Calculated properties

* germanium telluride [R3m, No. 160], polar rhombohedral structure, in biaxial tension in (10-10), equal strains in the plane, free along its normal: PBEsol mean in-plane true stress σ_∥ (biaxial ε = 0.8%) 0.66 GPa, mean in-plane true stress σ_∥ (biaxial ε = 2%) 1.50 GPa, mean in-plane true stress σ_∥ (biaxial ε = 4%) 2.66 GPa
* zinc oxide [P6₃mc, No. 186], wurtzite phase, (101̄0) biaxial tension, equal in-plane strains, zero stress normal to the plane: r²SCAN mean in-plane true stress σ_∥ (biaxial ε = 0.8%) 1.54 GPa, mean in-plane true stress σ_∥ (biaxial ε = 2%) 3.81 GPa, mean in-plane true stress σ_∥ (biaxial ε = 4%) 7.79 GPa, mean in-plane true stress σ_∥ (biaxial ε = 6%) 11.6 GPa, mean in-plane true stress σ_∥ (biaxial ε = 8%) 15.2 GPa, mean in-plane true stress σ_∥ (biaxial ε = 10%) 18.4 GPa